Simulation summary

With DD-r2SCANH, we obtain for CaO₂ in C2/c a DD-r²SCANH E_g(min. direct) − E_g(fundamental) of 0.02 eV.
Calculations on Sr₂MgP₂ in P2₁/c with DD-r2SCANH with spin-orbit coupling yield a DD-r²SCANH E_g(min. direct) − E_g(fundamental) of 0.01 eV.
Calculations on Li5CuTe3 in P3m1 with DD-r2SCANH with spin-orbit coupling yield a DD-r²SCANH E_g(min. direct) − E_g(fundamental) of 0.26 eV.
With DD-r2SCANH with spin-orbit coupling, we obtain for NaLuO2 in R-3m a DD-r²SCANH E_g(min. direct) − E_g(fundamental) of 0.00 eV.
With DD-r2SCANH with spin-orbit coupling, we obtain for NaSbF6 in R-3 a DD-r²SCANH E_g(min. direct) − E_g(fundamental) of 0.02 eV.
Calculations on Ca₃Y₂Te₆ in R-3m with DD-r2SCANH with spin-orbit coupling yield a DD-r²SCANH E_g(min. direct) − E_g(fundamental) of 0.70 eV.
With DD-r2SCANH with spin-orbit coupling, we obtain for SrHgHf₂O₆ in R32 a DD-r²SCANH E_g(min. direct) − E_g(fundamental) of 0.00 eV.
Calculations on MgF₂·5H₂O in C2/c with DD-r2SCANH yield a DD-r²SCANH E_g(min. direct) − E_g(fundamental) of 0.02 eV.